The reaction ZrCl4 → ZrCl3* + Cl* (dissociative adsorption) on SiO2(0001) (α-quartz, bare, siloxane termination) (1.44 nm² cell) was studied in rev-vdW-DF2//r²SCAN+rVV10 (remark: r2SCAN+rVV10 missed its lab check on barriers; may be largely strain), where its activation barrier (from the adsorbed state) equals 3.70 eV, its transition-state energy (relative to the separated reactants) equals 3.33 eV and its overall barrier (largest rise from any state to a later one) equals 3.71 eV.